[DFT (PBEsol)] cubic titanium(IV) oxide [No. 225]: mean electron effective mass = 0.68 electron masses [observed: TiO2 (anatase, I41/amd): electron mass 1 m_e (smallest effective mass, slightly oxygen-deficient)]
[DFT (PBEsol)] Ba3ZrHf2O9 (barium zirconium hafnium oxide) [No. 164]: shear modulus (Hill average) = 103.2 GPa, Young's modulus (Hill average) = 256.7 GPa, elastic constant C11 = 299.3 GPa, elastic constant C12 = 94.97 GPa, elastic constant C13 = 107.2 GPa
[DFT (PBEsol)] Ni2PBr [No. 115]: lowest optical phonon at the zone centre (negative if imaginary) = 104.2 cm⁻¹
[DFT (PBEsol)] LiCuBr2 [Pmn21]: formation energy = -1.0 eV per atom
[DFT (PBEsol)] TaWCN [No. 156]: volume = 11 Å³ per atom
[DFT (r2SCAN)] corundum-type Mg4Ta2O9 [P-3c1], -1.2% biaxial strain in the (11-20) plane: strain normal to the (11-20) plane = 0.850 %
[revPBE+D3(BJ)] scandium orthoaluminate [No. 167]: theoretical band gap = 4.0 eV
[DFT (LDA)] ScGaO3 (scandium gallium oxide) [No. 194]: formation energy = -3.0 eV per atom